Calculated properties

According to RPBE//rev-vdW-DF2, Mo(acac)3* ⟶ Mo(CH3C(O)CC(CH3)O)(acac)2* + H* over Mo(110) at a precoverage of 3.4 C2H5 nm⁻² (1.75 nm² cell, acac: acetylacetonate) (remark: the reactant is unbound in this method, so this means little) has an activation barrier from the adsorbed reactant of 0.16 eV.
According to TASK on r2SCAN geometries, Al-site-doped AlAs (F-43m) with 6.8×10²⁰ Zn atoms per cm³ (3.12% of that sublattice) (without spin-orbit coupling, periodic arrangement of neutral dopant atoms, undoped bulk r2SCAN cell dimensions) (remark: not checked against measurements) has a Fermi level below the valence band edge (undoped host with as many holes in jellium) of 0.144 eV.
According to DFT-r2SCAN, Ga-site Ag in gallium monophosphide (GaP) (net spin moment: 2 μB for charge 0, 1 μB for charge -1) (remark: the spin is unsure; such barriers missed their lab check, and real ones can be far lower) has a Marcus capture barrier (hole capture at charge -1) of 0.16 eV.
At the r2SCAN+rVV10 level, an α-In2Se3-type monolayer of GaInS2Se (S-Ga-Se-In-S from the bottom) (the polar form is the one with its fourfold metal below, in a form that is polar, but stacked as AbBaC, on its own relaxed lattice) (remark: not checked against measurements) shows an energy relative to the polar form of -1.55 meV per 5-atom cell.
At the optB88-vdW on rev-vdW-DF2 geometries level, an ordered monolayer of the phosphonic acid C12H27O3P (R-PO(OH)2 → RPO3H* + ½ H2, R = dodecyl) on bare Ni(111) substrate (remark: this kind of calculation missed its lab check) shows a packing density with the lowest energy per molecule (out of 3.21, 3.85 and 4.81) of 4.81 molecules/nm².
At the DFT-r2SCAN level, polar orthorhombic Hf0.5Zr0.5O2 (No. 29) with 1.56% of the anions replaced by C and 1.56% of the O sites vacant to balance charge (no applied stress, one SQS realization with cell contents Hf16Zr16CO62) (remark: not checked against measurements) shows a lattice constant a of 5.246 Å, a lattice constant b of 5.069 Å and a lattice constant c of 5.099 Å.
At the r2SCAN with spin–orbit coupling + Boltzmann transport level, YCoSi2 (Cmcm) (remark: the same calculation in r2SCAN missed its lab check) shows a phonon-limited resistivity at 295 K (along a) of 20.8 μΩ cm, a phonon-limited resistivity at 295 K (along b) of 73.7 μΩ cm, a phonon-limited resistivity at 295 K (along c) of 15.8 μΩ cm and a phonon-limited resistivity at 295 K (averaged over directions) of 24.0 μΩ cm.
According to r2SCAN molecular dynamics, the N primary knock-on atom (PKA) in trisilicon tetranitride (Si3N4) (β-Si3N4 lattice, threefold-axis site, 3 Si nearest neighbours, 182-atom supercell, 0 K, recoil roughly along a bond, 3° off it, toward that neighbour, 3° from the closest bond direction, 87° from the c axis, line passing 0.1 Å from the Si atom 1.7 Å ahead, one trajectory after a 51.4 eV kick) has a time of the highest potential energy of 61.9 fs, a distance of the struck atom from its site (at the highest potential energy) of 2.61 Å, a closest N-N approach in the cell of 1.34 Å, a closest N-Si approach in the cell of 0.97 Å and a closest Si-Si approach in the cell of 1.96 Å.
At the rev-vdW-DF2 level, a vertically stacked bilayer of PtSSe over PtSe2 (PtSSe ordered Se-Pt-S from below) in AbC CbA stacking (bottom-up stacking notation, uppercase anions, strained into a commensurate 1×1 cell) (remark: not checked against measurements) shows an electrostatic potential step (vacuum above minus below) of -703.1 mV.
At the RPBE level, W self-diffusion along the Σ3 (112)[1-10] symmetric tilt grain boundary in bcc W (remark: the same calculation in r2SCAN missed its lab check) shows a formation energy of the W vacancy of 2.86 eV and a formation energy of the W self-interstitial of 7.21 eV.
According to optB86b-vdW on r2SCAN geometries, Fe solute in hexagonal tantalum disilicide (TaSi2) (P6_222, No. 180) (chemical potentials bounded by the elemental phases or spontaneous vacancy formation, competing compounds not considered) (remark: not checked against measurements) has an equilibrium activation energy of diffusion as an interstitial, from its most stable site (Ta-rich) of 3.55 eV and an equilibrium activation energy of diffusion as an interstitial, from its most stable site (Si-rich) of 3.71 eV.
According to PBEsol on rescaled r2SCAN geometries, fluorine trapped by the carbon vacancy in cubic titanium(IV) carbide (TiC) (Fm-3m, No. 225) (F coordinated by 6 Ti, vacancy formation energy included, F referenced to F2 gas and removed C to elemental C) (remark: not checked against measurements) has a solution energy (without zero-point energy) of -3.40 eV and a solution energy (with zero-point energy from r2SCAN) of -3.38 eV.
At the rev-vdW-DF2 level, an ordered monolayer of the sulfonic acid C18H38O3S (R-SO3H → RSO3* + ½ H2, R = octadecyl) on bare Ta(110) (5.21 molecules per nm², 2 per cell) (remark: this kind of calculation missed its lab check; such tilts were far too large) shows a mean tilt of the tails from the surface normal of 25 degrees.
According to PBE0-D3(BJ)/SMD//B3LYP-D4, the aqueous cleavage of the Si-O bond of SiH(CH3)2-OSiH3 (a cluster model of a silylated oxide or low-k film) by OH⁻ (3 further explicit waters, etchant at 1 mol/L, associative path) (remark: this method missed its lab check) has a Gibbs energy of the reactant complex relative to the separated reactants (25 °C) of 37.9 kJ/mol, a Gibbs energy of the first transition state relative to the separated reactants (Si-O forms, 25 °C) of 60.2 kJ/mol, a Gibbs energy of the intermediate relative to the separated reactants (adduct, 25 °C) of 48.2 kJ/mol, a Gibbs energy of the second transition state relative to the separated reactants (Si-O breaks, 25 °C) of 56.1 kJ/mol and a Gibbs energy of the product complex relative to the separated reactants (25 °C) of 1.9 kJ/mol.
According to r2SCAN-D4/SMD//B3LYP-D4, the wet-etch step in which aqueous F⁻ together with NH4⁺ breaks the Si-Ge bond of SiH(GeH3)2-GeH3 (cluster model for SiGe) (1 M pre-complexed etchant, +3 explicit H2O, associative route) (remark: this method missed its lab check; ωB97M-V's barriers for Ge and SiGe are far above those from measured etch rates) has a Gibbs energy barrier at 25 °C (largest rise from the reactants or any minimum reached first) of 94.5 kJ/mol and a log10 of the Eyring rate per bond in s⁻¹ (25 °C, 1 mol/L of preassociated etchant) of -3.8.
According to DFT-HSE06, vacant Ga site near the interface of pseudomorphic Al0.5Ga0.5N on GaN(0001) (4.2 Å into the GaN from interface 2 (N-face (000-1) GaN against Al0.5Ga0.5N), site bonded to 4 N) (remark: one site in one model; a broken-symmetry spin state) has a net spin moment (charge state +1) of 0.00 μB, a shortest distance across the vacancy, N-N (charge state +1) of 3.59 Å and a largest Hirshfeld spin of one atom, on N (charge state +1) of 0.76 μB.
At the DD-r2SCAN level, interstitial Pt in α-Al2O3 (R-3c) (net spin 0 μB at charge +2 and 1 μB at charge +1) (remark: such barriers missed their lab check, and real ones can be far lower) shows a Marcus capture barrier (electron capture at charge +2) of 1.32 eV, a classical capture barrier from the configuration-coordinate curves (hole capture at charge +1) of 1.50 eV and a Marcus capture barrier (hole capture at charge +1) of 0.88 eV.
According to ωB97M-V/SMD//B3LYP-D4, the aqueous cleavage of the Si-N bond of Si(CH3)(NH2)2-NHSiH3 (a cluster model of SiCN) by water (helped by NH3) (3 further explicit waters, etchant at 1 mol/L, associative path) (remark: this method missed its lab check) has an electronic energy of the reactant complex relative to the separated reactants of -47.1 kJ/mol, an electronic energy of the first transition state relative to the separated reactants (Si-O forms and H transfer) of 8.5 kJ/mol, an electronic energy of the first intermediate relative to the separated reactants (adduct) of -1.4 kJ/mol, an electronic energy of the second transition state relative to the separated reactants (H transfer) of 4.7 kJ/mol, an electronic energy of the second intermediate relative to the separated reactants (adduct) of -65.8 kJ/mol and an electronic energy of the third transition state relative to the separated reactants (H transfer) of -20.2 kJ/mol.
According to DFT-r2SCAN, an As3≡Ga• dangling bond near the Al2O3/In0.5Ga0.5As(110) interface (1.2 Å into the In0.5Ga0.5As from interface 1, the upper (110) face of In0.5Ga0.5As against Al2O3, total charge 0, reaction: Ga-H → bare Ga + H in a nearby bond) (remark: one path at one site in one model; the bonds that change differ from those named; an end point may not be fully relaxed; the path dips below its end; only H's modes are counted; not checked against measurements) has a zero-point correction to the forward barrier (with hydrogen) of -0.054 eV, a zero-point correction to the forward barrier (with deuterium) of -0.038 eV, a zero-point correction to the reverse barrier (with hydrogen) of -0.057 eV, a zero-point correction to the reverse barrier (with deuterium) of -0.041 eV, a zero-point correction to the reaction energy (with hydrogen) of 0.003 eV and a zero-point correction to the reaction energy (with deuterium) of 0.002 eV.
According to G0W0@ωB97X-D3(BJ)//ωB97X-D3(BJ), gaseous GaCl2(OPh) (name: dichloro(phenoxo)gallium) (remark: not checked against measurements) has a binding energy of occupied level 14 (counted from the highest, with levels of like energy grouped) of 15.8 eV, a binding energy of occupied level 15 (counted from the highest, with levels of like energy grouped) of 16.7 eV, a binding energy of occupied level 16 (counted from the highest, with levels of like energy grouped) of 17.7 eV, a binding energy of occupied level 17 (counted from the highest, with levels of like energy grouped) of 19.6 eV, a binding energy of occupied level 18 (counted from the highest, with levels of like energy grouped) of 20.1 eV and a binding energy of occupied level 19 (counted from the highest, with levels of like energy grouped) of 23.3 eV.
According to r2SCAN+rVV10, the reaction Ti-O + NH3 → Ti-NH2 + H-O of one molecule with one Ti-O bond in TiSi2O6 in non-crystalline form (at one 1.79 Å bond picked as typical, with the attacked Ti bonded to 4 O, and the leaving O to 1 Si and 1 Ti at an angle of 129° to the bond, before the molecule comes) (remark: a learned potential made the glass) has a Bader charge of the attacked Ti of 2.29 e and a Bader charge of the leaving O of -1.36 e.
According to LAK on r2SCAN geometries, a metal with a share of the trapped electrons at an O vacancy holding one H (charge -1; with two electrons trapped on metals) in am-InGaZnO4 (remark: such values missed their lab check, which had only other elements; a learned potential made the glass; most sites may ionize in a larger cell; some sites aren't minima in HSE06; some sites include a lasting rearrangement of the glass; most sites are probably less stable than at charge +1) has a size of the quadrupole coupling C_Q of ¹¹⁵In (mean over the 4 sites where it's bonded to 4 O and 1 H) of 206 MHz and a size of the quadrupole coupling C_Q of ¹¹⁵In (mean over the 8 sites where it's bonded to 5 O) of 215 MHz.
At the DFT-r2SCAN level, a free-standing 1.33 nm diameter [010] nanowire of IrSi (Pnma) (32 atoms per repeat, as Ir16Si16, 300 K, current along the wire) (remark: not checked against measurements) shows a ballistic conductance of 11.4 G₀, a ballistic conductance per cross-sectional area of 0.632 ×10¹⁵ S/m², a ratio to the bulk's ballistic conductance per area of 0.929 and a ratio to the bulk's conductivity (at the same constant relaxation time) of 0.601.
According to DD-RSH-CAM, P in an interstitial position in ordered inverse spinel dizinc stannate (P4_122, No. 91) (remark: a lower state may be missing; an unsure finite-size correction; the host's gap may be too wide; this method missed its lab check) has a transition level above valence band (+5/+3) of 3.21 eV and a transition level below conduction band (+5/+3) of 1.57 eV.